DFT results

orthorhombic zirconium gallium germanide (Zr4Ga3Ge) in No. 25 / r2SCAN / minimum Ga–Ga interatomic distance: 2.53 Å / minimum gallium–germanium bond distance d_min: 2.58 Å / minimum zirconium–gallium bond distance d_min: 2.77 Å / minimum zirconium–germanium bond distance d_min: 2.79 Å
trigonal rubidium bismuth protactinium oxide (Rb3Bi2PaO9) in No. 164 / r2SCAN / minimum bismuth–oxygen bond distance d_min: 2.12 Å / minimum protactinium–oxygen bond distance d_min: 2.16 Å / minimum rubidium–oxygen bond distance d_min: 2.99 Å
trigonal thallium zinc scandium chloride (TlZnScCl6) in No. 163 / r2SCAN+rVV10 / minimum zinc–chlorine bond distance d_min: 2.46 Å / minimum scandium–chlorine bond distance d_min: 2.49 Å / minimum thallium–chlorine bond distance d_min: 3.15 Å
monoclinic Ni-Cu compound NiCu3 in No. 12 / r2SCAN / minimum Cu–Cu interatomic distance: 2.49 Å / minimum nickel–copper bond distance d_min: 2.49 Å
orthorhombic Y-Co-Zn compound YCo2Zn3 in No. 74 / r2SCAN / minimum Co–Co interatomic distance: 2.45 Å / minimum cobalt–zinc bond distance d_min: 2.49 Å / minimum Zn–Zn interatomic distance: 2.56 Å / minimum yttrium–cobalt bond distance d_min: 2.87 Å
triclinic C13H12Cl3N3Zn in No. 2 / r2SCAN+rVV10 / minimum zinc–chlorine bond distance d_min: 2.22 Å
monoclinic iridium phosphide (IrP4) in No. 14 / r2SCAN / minimum P–P interatomic distance: 2.21 Å / minimum iridium–phosphorus bond distance d_min: 2.38 Å
cubic Ba-Sc-Mg compound BaScMg4 in No. 216 / r2SCAN / minimum Mg–Mg interatomic distance: 3.06 Å / minimum scandium–magnesium bond distance d_min: 3.63 Å / minimum barium–magnesium bond distance d_min: 3.64 Å
tetragonal Pt-Au-Al compound Pt2AuAl2 in No. 127 / r2SCAN / minimum platinum–aluminum bond distance d_min: 2.55 Å / minimum Au–Au interatomic distance: 2.82 Å
monoclinic sodium tungsten fluoride (Na3WF8) in No. 15 / r2SCAN+U / minimum tungsten–fluorine bond distance d_min: 1.98 Å / minimum sodium–fluorine bond distance d_min: 2.22 Å
cubic Hf-Mn-Zn compound HfMn4Zn in No. 216 / r2SCAN / minimum Mn–Mn interatomic distance: 2.47 Å / minimum hafnium–manganese bond distance d_min: 2.93 Å / minimum manganese–zinc bond distance d_min: 2.93 Å
tetragonal strontium palladium germanide (SrPd2Ge2) in No. 129 / r2SCAN / minimum palladium–germanium bond distance d_min: 2.53 Å / minimum strontium–palladium bond distance d_min: 3.34 Å
monoclinic strontium beryllium iodide (SrBeI4) in No. 11 / r2SCAN+rVV10 / minimum beryllium–iodine bond distance d_min: 2.37 Å / minimum strontium–iodine bond distance d_min: 3.21 Å
rhombohedral lithium scandium gallium chloride (Li2ScGaCl6) in No. 146 / r2SCAN / minimum lithium–chlorine bond distance d_min: 2.49 Å / minimum scandium–chlorine bond distance d_min: 2.50 Å / minimum gallium–chlorine bond distance d_min: 2.84 Å
monoclinic CsSc(CO3)2 in No. 15 / r2SCAN / minimum carbon–oxygen bond distance d_min: 1.28 Å / minimum scandium–oxygen bond distance d_min: 2.05 Å / minimum cesium–oxygen bond distance d_min: 2.99 Å
orthorhombic silver nickel bromide (Ag5NiBr8) in No. 71 / r2SCAN+U+rVV10 / minimum nickel–bromine bond distance d_min: 2.59 Å / minimum silver–bromine bond distance d_min: 2.72 Å